First-principles data

* Cs2NaBAs2 (space group C2/m): r2SCAN+rVV10 principal EFG component Vzz at the Na site 0.66 ×10²¹ V/m², (Vxx − Vyy)/Vzz at the Na site 0.50, magnitude of CQ(Na) 1.67 MHz, highest zero-field quadrupole resonance frequency of the Na nuclei 0.871 MHz